Simulation summary

With r2SCAN, we obtain for the point defect Hf_Ru^× in RuHf2Ge2 (P4/mbm) (30-atom supercell, elemental reference states) a formation energy of 2.00 eV. Calculations on the point defect Pb_i^× in ordered PbS0.5Se0.25Te0.25 (C2) (32-atom supercell, elemental reference states) with LDA (remark: doubtful: it includes the strain energy of another functional's geometry) yield a formation energy of 1.18 eV. With r2SCAN+SOC, we obtain for the point defect V_Au^× (9-fold site) in Au3BaSi (I4mm) (25-atom supercell, elemental reference states) (remark: doubtful: it includes the strain energy of another functional's geometry) a formation energy of 0.67 eV. Calculations on the point defect V_Mg^× (site 2 of 3) in Ni3Mg5O8 (R-3m) (32-atom supercell, elemental reference states) with HSE06 (remark: doubtful: it includes the strain energy of another functional's geometry) yield a formation energy of 9.42 eV. With PET-OMat-S (machine-learned potential), we obtain for the point defect V_Pd^× (site 7 of 7) in Pd13Pt3 (Amm2) (in the platinum-rich limit, using a cell of 32 atoms) a formation energy of 1.04 eV. Calculations on the point defect V_Pb^× in Pb2ScBa3O9 (P-3m1) (30-atom supercell, elemental reference states) with HSE06 (remark: doubtful: it includes the strain energy of another functional's geometry) yield a formation energy of 9.29 eV. Calculations on the point defect V_Si^× (site 2 of 2) in BeMgSi2As4 (I-4) (64-atom supercell, elemental reference states) with HSE06 (remark: doubtful: it includes the strain energy of another functional's geometry) yield a formation energy of 4.38 eV. With HSE06, we obtain for the point defect O_i^× in IrO3 (iridium trioxide) (R-3c) (in the oxygen-rich limit, using a cell of 32 atoms) (remark: doubtful: it includes the strain energy of another functional's geometry) a formation energy of 2.71 eV.